We ran r2SCAN on the recoil ejection of F from the surface of initially bare cubic TaN(100), then modified (added F: 1.3 per nm²) (T = 0 K, cell area A = 0.77 nm², outward recoil ⊥ surface, outermost F bound to 1 surface Ta) (remark: not checked against measurements) and found that its single-point removal energy of neutral F with no geometry optimization is 6.19 eV.
When the recoil ejection of AlCl2 from the surface of initially bare α-Al2O3(0001), then modified (O replaced by 2 Cl: 5.1 per nm²) (kick along the outward normal to the group AlCl2 as a whole, which has 2 Al-Cl bonds to the surface and whose Al lies 1.59 Å below the highest atom, 1.37 nm² cell at 0 K) is calculated with r2SCAN (remark: not checked against measurements), the unrelaxed removal energy of neutral AlCl2 (all atoms fixed) is 5.38 eV.